Relaxed structures from a DFT study of interstitial C near the interface of nitrided SiO2 on the polar faces of 4H-SiC

They can include metastable forms and reference structures, such as a clean host or a free molecule. Learned potentials proposed many of the starting structures, and made any amorphous part.

A periodic cell (C84H3N13O62Si122, charge -1, net moment 1 μB), relaxed in r2SCAN:
284
Lattice="11.0972 0 0 -0.4268 11.089 0 -0.4669 -0.38 26.8402" pbc="T T T"
C 7.992 0.685 0.583
C 2.015 2.042 0.732
C 3.282 7.287 0.697
C 0.204 7.934 0.684
C 10.121 2.925 0.809
C 6.345 6.514 0.769
N 5.001 1.369 0.94
C 1.212 5.046 0.867
N 8.372 8.776 0.899
N 5.406 9.562 0.878
N 2.448 10.24 0.949
N 10.541 10.959 0.908
N 7.091 3.598 0.978
N 4.19 4.273 0.988
N 9.245 5.814 1.019
Si 9.727 1.124 1.325
Si 5.026 7.848 1.281
Si 1.991 8.542 1.336
Si 10.045 9.277 1.297
Si 7.104 9.999 1.268
Si 1.573 0.313 1.368
Si 6.678 1.892 1.361
Si 3.751 2.578 1.367
Si 0.758 3.319 1.429
Si 8.774 4.125 1.435
Si 5.839 4.769 1.436
Si 2.943 5.508 1.423
Si 8.049 7.068 1.418
Si 4.137 10.751 1.365
Si -0.161 6.239 1.466
C 9.686 1.126 3.227
C 4.992 7.767 3.201
C 1.989 8.492 3.234
C 10.126 9.231 3.214
C 7.128 10.02 3.196
C 1.577 0.369 3.258
C 6.709 1.851 3.251
C 3.711 2.585 3.265
C 0.744 3.328 3.297
C 8.83 4.08 3.304
C 5.856 4.823 3.304
C 2.881 5.559 3.294
C -0.119 6.28 3.319
C 7.982 7.051 3.29
C 4.141 10.726 3.254
Si 6.276 0.134 3.882
Si 3.287 0.863 3.894
Si 0.301 1.599 3.89
Si 8.407 2.346 3.894
Si 5.425 3.084 3.901
Si 2.452 3.824 3.913
Si 10.547 4.555 3.924
Si 7.557 5.322 3.925
Si 4.582 6.058 3.904
Si 1.59 6.781 3.908
Si 9.692 7.532 3.909
Si 6.698 8.29 3.865
Si 3.709 9 3.865
Si 0.721 9.732 3.878
Si 8.839 10.479 3.851
C 6.277 0.134 5.782
C 3.292 0.87 5.788
C 0.303 1.604 5.78
C 8.414 2.347 5.786
C 5.433 3.091 5.789
C 2.449 3.832 5.796
C 10.55 4.566 5.802
C 7.559 5.32 5.804
C 4.581 6.06 5.792
C 1.589 6.787 5.798
C 9.691 7.533 5.795
C 6.696 8.278 5.772
C 3.712 9 5.773
C 0.729 9.732 5.775
C 8.839 10.475 5.757
Si 1.584 0.367 6.398
Si 9.693 1.107 6.393
Si 6.709 1.857 6.414
Si 3.729 2.598 6.409
Si 0.738 3.333 6.408
Si 8.836 4.081 6.406
Si 5.853 4.821 6.419
Si 2.877 5.561 6.414
Si -0.125 6.301 6.411
Si 7.981 7.046 6.417
Si 4.995 7.78 6.415
Si 2.01 8.51 6.421
Si 10.12 9.254 6.412
Si 7.13 9.995 6.404
Si 4.143 10.726 6.41
C 1.588 0.365 8.276
C 9.694 1.105 8.27
C 6.71 1.863 8.301
C 3.736 2.605 8.286
C 0.74 3.339 8.287
C 8.833 4.09 8.277
C 5.852 4.823 8.306
C 2.881 5.564 8.291
C -0.129 6.309 8.287
C 7.986 7.044 8.308
C 4.995 7.778 8.305
C 2.01 8.511 8.318
C 10.124 9.26 8.303
C 7.131 9.994 8.296
C 4.143 10.727 8.305
Si -0.112 -0.105 8.932
Si 7.991 0.63 8.929
Si 5.001 1.367 8.934
Si 2.037 2.081 8.885
Si 10.098 2.839 8.866
Si 7.136 3.594 8.932
Si 4.148 4.33 8.945
Si 1.168 5.097 8.892
Si 9.273 5.806 8.934
Si 6.276 6.549 8.941
Si 8.416 8.773 8.936
Si 5.424 9.496 8.941
Si 3.292 7.28 8.956
Si 0.297 8.022 8.952
Si 2.433 10.236 8.951
C 2.048 2.074 10.743
C 10.093 2.84 10.714
C -0.104 -0.094 10.833
C 7.996 0.637 10.822
C 4.998 1.371 10.824
C 7.146 3.603 10.822
C 4.152 4.336 10.85
C 1.172 5.112 10.752
C 9.28 5.805 10.835
C 6.281 6.553 10.833
C 8.42 8.782 10.825
C 5.42 9.489 10.836
C 3.285 7.276 10.861
C 0.286 8.021 10.858
C 2.428 10.234 10.858
Si 0.738 3.34 11.155
Si 9.716 1.148 11.436
Si 6.708 1.877 11.433
Si 8.873 4.067 11.441
Si 7.996 7.053 11.437
Si 7.126 10.003 11.448
Si 1.595 0.4 11.5
Si 3.709 2.607 11.455
Si 5.873 4.829 11.471
Si 2.851 5.547 11.496
Si -0.112 6.282 11.499
Si 4.991 7.76 11.493
Si 1.99 8.502 11.491
Si 10.123 9.284 11.473
Si 4.146 10.73 11.456
C 0.741 3.339 12.878
C 9.735 1.177 13.33
C 6.695 1.891 13.293
C 8.005 7.066 13.298
C 7.118 10.015 13.329
C 4.145 10.718 13.338
C 3.696 2.621 13.352
C 8.911 4.055 13.358
C 5.916 4.843 13.373
C 2.835 5.515 13.435
C 4.974 7.738 13.411
C 1.974 8.498 13.371
C 10.116 9.318 13.373
C 1.598 0.424 13.479
C -0.115 6.263 13.455
Si 6.264 0.167 13.933
Si 0.369 1.846 13.902
Si 8.414 2.361 13.929
Si 2.223 3.742 13.893
Si -0.362 4.39 13.915
Si 7.672 5.338 13.923
Si 3.686 8.997 13.937
Si 8.812 10.559 13.938
Si 3.343 0.897 13.989
Si 5.434 3.139 13.967
Si 4.569 5.977 14.047
Si 9.682 7.594 13.965
Si 6.706 8.274 13.97
Si 1.583 6.754 14.107
Si 0.715 9.755 14.068
C 0.75 3.298 15.201
H 6.716 8.271 15.45
O 7.969 5.461 15.534
O 3.658 0.983 15.599
O 8.399 2.184 15.565
O 3.479 8.975 15.559
O 8.563 10.733 15.568
N 6.314 0.412 15.666
N 5.404 3.121 15.71
O 4.607 5.717 15.681
N 9.496 7.795 15.669
N 0.709 9.453 15.802
N 1.661 6.843 15.884
Si 7.931 0.743 16.195
Si 5.076 1.482 16.262
H 0.747 3.258 16.289
Si 2.116 8.511 16.321
Si 9.008 6.328 16.429
Si 5.037 4.507 16.706
O 10.39 5.461 16.667
Si 10.455 8.809 16.714
Si 0.626 6.284 17.184
O 3.89 3.98 17.739
O 6.16 5.146 17.7
O 0.017 7.7 17.719
O 7.907 0.83 17.766
O 8.259 6.746 17.765
O 9.731 9.707 17.834
O 4.919 1.569 17.854
O 2.504 8.631 17.852
Si 6.91 6.31 18.532
O 2.36 1.953 18.556
Si 3.844 2.587 18.616
O 1.169 5.671 18.601
O 6.001 7.634 18.711
O 0.446 0.549 18.842
Si 10.094 10.481 19.232
Si 7.666 0.353 19.287
O 6.102 10.276 19.347
Si 2.449 8.933 19.437
O 2.093 10.457 19.699
O 9.083 -0.167 19.799
Si 1.857 0.903 19.764
Si 5.549 8.794 19.755
O 7.471 5.749 19.929
O 3.963 8.719 19.95
Si 0.705 6.373 20.035
O 7.4 1.713 20.116
O 10.165 6.186 20.133
O 1.455 7.818 20.104
C 4.134 2.43 20.407
O -0.439 9.681 20.572
O 3.176 1.555 20.83
Si 8.837 5.462 20.752
O 8.984 3.837 20.852
O 0.957 0.934 21.205
O 6.15 8.38 21.194
Si 7.952 2.662 21.316
O 1.219 5.63 21.389
O 6.594 3.393 21.835
Si 0.079 10.616 21.82
Si 5.192 2.552 21.873
O 7.507 10.386 22.12
O 8.566 6.061 22.224
O 5.676 1.058 22.346
O 8.684 1.769 22.47
Si 6.554 9.162 22.531
O 1.252 9.937 22.742
O 10.417 -0.226 22.885
Si 8.902 0.244 22.989
Si 1.355 5.728 22.987
O 4.274 3.058 23.105
O 7.351 8.128 23.445
O 5.305 9.755 23.367
O 1.956 4.322 23.482
Si 7.725 6.573 23.48
O 2.38 6.891 23.45
Si 5.293 0.198 23.639
O 6.367 5.702 23.691
O -0.036 6.029 23.758
O 3.712 0.232 23.853
Si 2.013 10.375 24.096
Si 3.258 3.664 24.154
O 8.499 -0.044 24.557
O 8.656 6.499 24.783
O 4.59 7.359 24.764
Si 2.984 7.544 24.79
O 4.148 4.771 24.945
Si 5.295 5.9 24.874
O 2.535 9.07 24.887
O 6.048 0.795 24.971
O 1.509 0.138 25.11
Si 10.139 6.009 25.085
O -0.069 2.135 25.222
O 2.633 2.576 25.179
O 8.252 2.32 25.365
O 9.957 4.437 25.485
Si 7.564 0.825 25.551
Si 1.413 1.64 25.692
Si 9.714 2.876 25.824
O 2.484 6.747 26.128
O -0.302 7.116 26.12
O 6.184 5.904 26.224
H 0.787 4.668 26.616

A periodic cell (C84H3N13O62Si122), relaxed in r2SCAN:
284
Lattice="11.0972 0 0 -0.4268 11.089 0 -0.4669 -0.38 26.8402" pbc="T T T"
C 8.033 0.686 0.607
C 2.037 2.05 0.729
C 3.296 7.293 0.701
C 0.216 7.942 0.697
C 10.141 2.933 0.818
C 6.355 6.518 0.775
N 5.02 1.372 0.947
C 1.226 5.053 0.87
N 8.389 8.779 0.906
N 5.425 9.566 0.883
N 2.465 10.244 0.949
N 10.561 10.964 0.916
N 7.108 3.6 0.984
N 4.205 4.277 0.986
N 9.26 5.818 1.021
Si 9.754 1.128 1.348
Si 5.04 7.854 1.293
Si 2.005 8.547 1.344
Si 10.06 9.282 1.313
Si 7.124 10 1.283
Si 1.593 0.317 1.375
Si 6.698 1.894 1.372
Si 3.771 2.582 1.377
Si 0.776 3.327 1.438
Si 8.788 4.13 1.447
Si 5.854 4.771 1.444
Si 2.957 5.512 1.429
Si 8.062 7.071 1.424
Si 4.155 10.754 1.375
Si -0.148 6.244 1.476
C 9.703 1.129 3.241
C 5.003 7.769 3.208
C 2.001 8.494 3.24
C 10.137 9.234 3.225
C 7.141 10.021 3.206
C 1.592 0.373 3.264
C 6.723 1.851 3.259
C 3.724 2.587 3.271
C 0.758 3.329 3.304
C 8.842 4.082 3.312
C 5.867 4.824 3.31
C 2.893 5.561 3.298
C -0.108 6.282 3.326
C 7.992 7.051 3.295
C 4.154 10.727 3.262
Si 6.288 0.134 3.891
Si 3.299 0.864 3.903
Si 0.316 1.6 3.902
Si 8.42 2.347 3.905
Si 5.437 3.085 3.909
Si 2.465 3.826 3.921
Si 10.559 4.556 3.932
Si 7.567 5.323 3.933
Si 4.593 6.058 3.911
Si 1.601 6.782 3.915
Si 9.702 7.533 3.917
Si 6.709 8.291 3.874
Si 3.72 9.001 3.873
Si 0.733 9.734 3.886
Si 8.851 10.48 3.863
C 6.285 0.132 5.791
C 3.3 0.867 5.795
C 0.312 1.602 5.79
C 8.422 2.345 5.795
C 5.441 3.088 5.796
C 2.457 3.83 5.803
C 10.558 4.563 5.81
C 7.566 5.318 5.811
C 4.588 6.057 5.798
C 1.596 6.785 5.804
C 9.698 7.531 5.802
C 6.703 8.276 5.78
C 3.719 8.998 5.78
C 0.736 9.731 5.782
C 8.846 10.473 5.767
Si 1.591 0.364 6.406
Si 9.7 1.104 6.402
Si 6.715 1.854 6.422
Si 3.736 2.595 6.416
Si 0.745 3.33 6.415
Si 8.842 4.079 6.414
Si 5.86 4.819 6.426
Si 2.884 5.558 6.42
Si -0.119 6.298 6.417
Si 7.987 7.044 6.424
Si 5.002 7.778 6.422
Si 2.016 8.507 6.427
Si 10.127 9.252 6.419
Si 7.137 9.992 6.413
Si 4.149 10.723 6.418
C 1.591 0.359 8.286
C 9.697 1.099 8.28
C 6.713 1.857 8.311
C 3.739 2.598 8.294
C 0.743 3.332 8.295
C 8.834 4.084 8.285
C 5.854 4.817 8.313
C 2.884 5.558 8.298
C -0.126 6.303 8.293
C 7.988 7.04 8.316
C 4.998 7.772 8.313
C 2.012 8.506 8.325
C 10.126 9.255 8.312
C 7.134 9.989 8.306
C 4.145 10.721 8.314
Si -0.111 -0.111 8.94
Si 7.993 0.624 8.938
Si 5.003 1.361 8.941
Si 2.04 2.074 8.892
Si 10.099 2.833 8.873
Si 7.137 3.588 8.938
Si 4.15 4.322 8.949
Si 1.17 5.09 8.896
Si 9.273 5.8 8.937
Si 6.278 6.542 8.946
Si 8.419 8.767 8.944
Si 5.426 9.49 8.948
Si 3.293 7.274 8.96
Si 0.298 8.017 8.956
Si 2.435 10.229 8.958
C 10.089 2.831 10.722
C -0.107 -0.103 10.844
C 7.992 0.629 10.834
C 4.995 1.361 10.835
C 2.046 2.063 10.753
C 7.142 3.594 10.831
C 1.168 5.101 10.757
C 9.274 5.797 10.838
C 6.278 6.542 10.841
C 8.419 8.774 10.838
C 5.419 9.48 10.847
C 4.15 4.324 10.855
C 3.283 7.266 10.867
C 0.282 8.012 10.865
C 2.426 10.223 10.868
Si 0.735 3.329 11.159
Si 9.712 1.139 11.442
Si 6.703 1.869 11.441
Si 8.868 4.061 11.443
Si 7.992 7.043 11.442
Si 1.59 0.388 11.505
Si 3.707 2.597 11.461
Si 5.868 4.819 11.477
Si 2.848 5.536 11.493
Si -0.119 6.271 11.493
Si 4.989 7.749 11.495
Si 1.987 8.49 11.493
Si 10.121 9.275 11.484
Si 7.124 9.994 11.457
Si 4.143 10.719 11.462
C 0.735 3.323 12.884
C 9.727 1.167 13.341
C 6.685 1.881 13.308
C 7.998 7.053 13.307
C 7.113 10.004 13.344
C 4.137 10.704 13.35
C 3.689 2.608 13.366
C 8.901 4.048 13.364
C 5.904 4.831 13.388
C 2.827 5.498 13.43
C -0.13 6.246 13.444
C 4.97 7.722 13.415
C 1.966 8.478 13.378
C 10.112 9.306 13.395
C 1.589 0.409 13.494
Si 6.257 0.154 13.938
Si 0.359 1.834 13.908
Si 8.406 2.356 13.928
Si 2.215 3.731 13.896
Si -0.374 4.378 13.909
Si 7.658 5.327 13.93
Si 3.682 8.977 13.935
Si 3.331 0.882 13.991
Si 5.423 3.129 13.981
Si 4.554 5.965 14.049
Si 9.676 7.575 13.964
Si 6.699 8.261 13.976
Si 8.805 10.55 13.953
Si 1.563 6.721 14.085
Si 0.718 9.736 14.082
C 0.737 3.297 15.206
O 7.928 5.448 15.549
H 6.709 8.256 15.457
O 3.632 0.966 15.611
O 8.385 2.195 15.568
O 3.481 8.93 15.559
O 8.551 10.741 15.589
N 6.301 0.406 15.679
N 5.376 3.11 15.743
O 4.567 5.698 15.692
N 9.497 7.766 15.674
N 0.734 9.414 15.831
N 1.615 6.772 15.862
Si 7.918 0.758 16.192
Si 5.054 1.462 16.257
H 0.724 3.269 16.295
Si 2.13 8.409 16.298
Si 8.957 6.324 16.444
Si 5.006 4.505 16.722
O 10.324 5.443 16.729
Si -0.632 8.765 16.706
Si 0.594 6.242 17.186
O 6.087 5.173 17.746
O 8.167 6.8 17.745
O 0.029 7.678 17.73
O 7.883 0.891 17.771
O 3.864 3.953 17.785
O 2.608 8.332 17.819
O 9.707 9.647 17.828
O 4.847 1.512 17.86
Si 6.831 6.373 18.539
Si 3.829 2.553 18.615
O 1.141 5.642 18.616
O 2.309 1.996 18.674
O 5.885 7.678 18.726
O 0.14 0.66 18.791
O 1.871 10.376 19.187
Si 9.937 10.451 19.209
Si 7.562 0.374 19.258
Si 2.395 8.86 19.318
O 5.948 10.359 19.284
Si 1.633 0.748 19.451
Si 5.449 8.871 19.744
O 8.487 10.79 19.773
O 7.42 5.846 19.945
Si 0.664 6.374 20.028
O 3.859 8.864 19.993
O 7.339 1.719 20.137
O 10.123 6.234 20.116
O 1.394 7.837 20.094
C 4.357 2.156 20.412
O 3.859 1.04 20.603
O -0.448 9.808 20.558
O 8.956 3.865 20.72
Si 8.8 5.497 20.72
O 1.31 0.903 21.055
O 6.123 8.509 21.158
Si 7.955 2.715 21.276
O 1.177 5.651 21.395
O 6.625 3.493 21.833
Si 0.173 10.714 21.78
Si 5.281 2.608 21.984
O 8.57 5.989 22.235
O 7.598 10.425 22.15
O 8.686 1.856 22.442
Si 6.608 9.211 22.511
O 5.802 1.196 22.562
O 1.28 9.989 22.727
O 10.518 0.056 22.782
O 4.119 3.186 22.919
Si 8.958 0.345 22.985
Si 1.302 5.779 22.998
O 2.359 6.918 23.444
O 7.391 8.118 23.357
O 5.373 9.794 23.374
O 1.868 4.371 23.535
Si 7.731 6.559 23.471
Si 5.348 0.204 23.739
O 6.363 5.708 23.682
O 3.755 0.248 23.843
O -0.084 6.109 23.751
Si 3.203 3.712 24.131
Si 2.045 10.399 24.1
O 8.582 0.024 24.548
O 4.588 7.363 24.726
O 8.631 6.513 24.794
Si 2.985 7.553 24.786
O 4.161 4.76 24.901
Si 5.295 5.91 24.869
O 2.557 9.088 24.871
O 1.527 0.159 25.092
O 6.085 0.736 25.09
O 2.652 2.567 25.125
Si 10.121 6.039 25.102
O -0.052 2.158 25.224
O 8.266 2.342 25.379
O 9.972 4.457 25.474
Si 7.627 0.829 25.598
Si 1.427 1.656 25.696
Si 9.732 2.9 25.84
O 2.501 6.758 26.125
O -0.305 7.139 26.128
O 6.166 5.908 26.222
H 0.796 4.678 26.62

A periodic cell (C84H3N13O62Si122, charge -2), relaxed in r2SCAN:
284
Lattice="11.0972 0 0 -0.4268 11.089 0 -0.4669 -0.38 26.8402" pbc="T T T"
C 7.985 0.683 0.579
C 2.008 2.04 0.732
C 3.28 7.286 0.698
C 0.202 7.931 0.683
C 10.115 2.925 0.808
C 6.343 6.513 0.771
N 4.996 1.371 0.938
C 1.209 5.042 0.866
N 8.366 8.777 0.9
N 5.4 9.559 0.875
N 2.443 10.239 0.949
N 10.536 10.957 0.909
N 7.085 3.597 0.977
N 4.185 4.272 0.99
N 9.242 5.813 1.019
Si 9.719 1.126 1.321
Si 5.022 7.848 1.279
Si 1.989 8.54 1.336
Si 10.041 9.275 1.296
Si 7.096 10.003 1.266
Si 1.568 0.312 1.37
Si 6.676 1.887 1.362
Si 3.745 2.576 1.365
Si 0.751 3.317 1.426
Si 8.769 4.121 1.437
Si 5.836 4.77 1.436
Si 2.939 5.508 1.423
Si 8.046 7.069 1.419
Si 4.136 10.751 1.366
Si -0.164 6.236 1.466
C 9.681 1.125 3.226
C 4.99 7.767 3.201
C 1.987 8.491 3.236
C 10.124 9.229 3.213
C 7.126 10.021 3.196
C 1.574 0.37 3.258
C 6.705 1.852 3.252
C 3.707 2.584 3.264
C 0.741 3.327 3.297
C 8.827 4.08 3.305
C 5.854 4.824 3.304
C 2.877 5.559 3.295
C -0.122 6.28 3.32
C 7.978 7.051 3.29
C 4.139 10.726 3.255
Si 8.839 10.477 3.849
Si 6.274 0.134 3.875
Si 3.285 0.862 3.889
Si 0.299 1.596 3.887
Si 8.405 2.347 3.887
Si 5.423 3.085 3.898
Si 2.452 3.824 3.91
Si 10.544 4.556 3.919
Si 7.556 5.322 3.92
Si 4.581 6.057 3.901
Si 1.588 6.781 3.902
Si 9.689 7.532 3.905
Si 6.699 8.291 3.862
Si 3.707 9.001 3.861
Si 0.72 9.733 3.875
C 6.282 0.135 5.781
C 3.296 0.871 5.787
C 0.307 1.606 5.78
C 8.419 2.348 5.784
C 5.437 3.091 5.789
C 2.452 3.833 5.796
C 10.554 4.566 5.802
C 7.563 5.321 5.803
C 4.585 6.061 5.792
C 1.593 6.788 5.797
C 9.695 7.534 5.794
C 6.7 8.279 5.772
C 3.716 9.001 5.772
C 0.732 9.733 5.775
C 8.843 10.476 5.757
Si 1.587 0.368 6.394
Si 9.697 1.108 6.39
Si 6.713 1.858 6.409
Si 3.732 2.599 6.406
Si 0.742 3.334 6.404
Si 8.839 4.082 6.402
Si 5.856 4.822 6.416
Si 2.881 5.562 6.41
Si -0.122 6.301 6.407
Si 7.985 7.047 6.414
Si 5 7.782 6.412
Si 2.013 8.511 6.417
Si 10.124 9.255 6.408
Si 7.135 9.996 6.4
Si 4.147 10.727 6.406
C 1.591 0.367 8.276
C 9.697 1.107 8.27
C 6.713 1.865 8.3
C 3.738 2.606 8.286
C 0.743 3.341 8.287
C 8.836 4.091 8.276
C 5.854 4.824 8.306
C 2.884 5.566 8.291
C -0.126 6.31 8.286
C 7.989 7.046 8.308
C 4.998 7.78 8.306
C 2.012 8.513 8.317
C 10.127 9.261 8.303
C 7.134 9.996 8.295
C 4.146 10.729 8.304
Si -0.11 -0.103 8.929
Si 7.994 0.631 8.927
Si 5.004 1.369 8.931
Si 2.04 2.083 8.883
Si 10.101 2.841 8.865
Si 7.139 3.596 8.929
Si 4.15 4.332 8.943
Si 1.171 5.099 8.891
Si 9.276 5.807 8.932
Si 6.279 6.551 8.939
Si 0.3 8.024 8.949
Si 8.419 8.774 8.932
Si 5.427 9.498 8.939
Si 2.436 10.238 8.948
Si 3.295 7.283 8.954
C 2.05 2.077 10.742
C 10.096 2.843 10.714
C -0.101 -0.091 10.832
C 7.998 0.639 10.82
C 5.001 1.373 10.823
C 7.149 3.605 10.82
C 4.154 4.339 10.85
C 1.174 5.115 10.753
C 9.283 5.808 10.836
C 6.283 6.556 10.832
C 8.422 8.784 10.823
C 5.422 9.491 10.836
C 3.288 7.278 10.861
C 0.289 8.024 10.857
C 2.431 10.236 10.857
Si 0.741 3.343 11.155
Si 9.719 1.151 11.433
Si 6.712 1.879 11.43
Si 8.876 4.07 11.441
Si 7.999 7.055 11.435
Si 7.128 10.005 11.445
Si 1.599 0.403 11.498
Si 3.712 2.609 11.454
Si 5.876 4.832 11.469
Si 2.853 5.551 11.497
Si -0.108 6.285 11.5
Si 4.993 7.763 11.492
Si 1.994 8.505 11.49
Si 10.125 9.286 11.468
Si 4.149 10.733 11.455
C 0.746 3.343 12.879
C 9.739 1.18 13.328
C 6.7 1.893 13.29
C 8.009 7.069 13.297
C 7.123 10.017 13.325
C 4.15 10.721 13.338
C 3.7 2.624 13.351
C 8.916 4.057 13.359
C 5.92 4.846 13.37
C 2.837 5.519 13.439
C 4.977 7.74 13.413
C 1.978 8.503 13.37
C 10.119 9.321 13.367
C 1.604 0.429 13.478
C -0.11 6.267 13.46
Si 6.27 0.17 13.932
Si 0.374 1.848 13.901
Si 8.418 2.363 13.928
Si 2.228 3.745 13.895
Si -0.357 4.393 13.916
Si 7.676 5.341 13.921
Si 3.689 9.002 13.94
Si 8.817 10.56 13.932
Si 3.35 0.901 13.991
Si 5.44 3.141 13.964
Si 4.574 5.978 14.05
Si 9.685 7.599 13.964
Si 6.71 8.277 13.968
Si 1.589 6.762 14.112
Si 0.716 9.76 14.062
C 0.755 3.3 15.202
H 6.721 8.276 15.448
O 7.976 5.466 15.531
O 3.671 0.987 15.598
O 8.408 2.181 15.564
O 3.48 8.983 15.562
O 8.572 10.731 15.562
N 6.324 0.411 15.662
N 5.42 3.123 15.701
O 4.612 5.715 15.681
N 9.495 7.804 15.668
N 0.703 9.463 15.792
N 1.667 6.862 15.892
Si 7.94 0.739 16.193
Si 5.089 1.488 16.266
H 0.755 3.258 16.29
Si 2.112 8.537 16.326
Si 9.012 6.336 16.428
Si 5.037 4.497 16.707
O 10.396 5.47 16.662
Si 10.454 8.823 16.712
Si 0.629 6.297 17.186
O 3.892 3.957 17.721
O 6.164 5.141 17.694
O 0.011 7.71 17.716
O 7.927 0.813 17.764
O 8.259 6.747 17.763
O 9.746 9.73 17.831
O 4.965 1.58 17.855
O 2.466 8.716 17.858
O 2.402 1.89 18.532
Si 6.913 6.301 18.531
Si 3.866 2.573 18.644
O 1.172 5.684 18.6
O 6.006 7.626 18.712
O 0.454 0.562 18.873
Si 10.106 10.487 19.244
Si 7.675 0.345 19.288
O 6.112 10.266 19.341
Si 2.441 8.972 19.456
O 9.085 -0.185 19.806
Si 1.86 0.945 19.82
Si 5.549 8.789 19.751
O 2.11 10.487 19.792
O 7.481 5.736 19.923
O 3.963 8.718 19.926
Si 0.71 6.383 20.037
O 7.425 1.711 20.104
O 10.168 6.183 20.133
O 1.46 7.829 20.098
C 4.099 2.504 20.418
O -0.44 9.652 20.567
Si 8.842 5.455 20.756
O 3.028 1.724 20.888
O 8.989 3.833 20.87
O 0.899 0.91 21.241
O 6.131 8.371 21.197
Si 7.952 2.651 21.321
O 1.221 5.642 21.389
Si 5.168 2.551 21.844
O 6.592 3.374 21.828
Si 0.06 10.579 21.832
O 7.48 10.38 22.116
O 8.563 6.072 22.218
O 5.661 1.045 22.317
O 8.693 1.748 22.466
Si 6.53 9.157 22.535
O 1.238 9.907 22.756
O 10.387 -0.3 22.895
Si 8.889 0.221 22.989
Si 1.366 5.72 22.987
O 4.317 3.018 23.152
O 7.332 8.124 23.447
O 5.284 9.754 23.369
O 1.983 4.316 23.459
Si 7.722 6.572 23.48
O 2.376 6.895 23.454
Si 5.28 0.207 23.622
O 6.371 5.693 23.695
O 3.698 0.233 23.839
O -0.027 6.007 23.761
Si 2.008 10.37 24.097
Si 3.272 3.649 24.152
O 8.48 -0.055 24.556
O 8.665 6.505 24.773
O 4.591 7.353 24.756
Si 2.986 7.544 24.793
O 4.144 4.77 24.948
Si 5.295 5.893 24.876
O 2.545 9.072 24.892
O 6.038 0.798 24.958
O 1.504 0.135 25.11
Si 10.141 6.002 25.085
O -0.079 2.126 25.218
O 2.619 2.58 25.182
O 8.246 2.313 25.36
Si 7.55 0.822 25.549
O 9.946 4.431 25.481
Si 1.405 1.638 25.693
Si 9.707 2.87 25.825
O 2.483 6.747 26.128
O -0.301 7.11 26.118
O 6.184 5.905 26.224
H 0.786 4.665 26.616
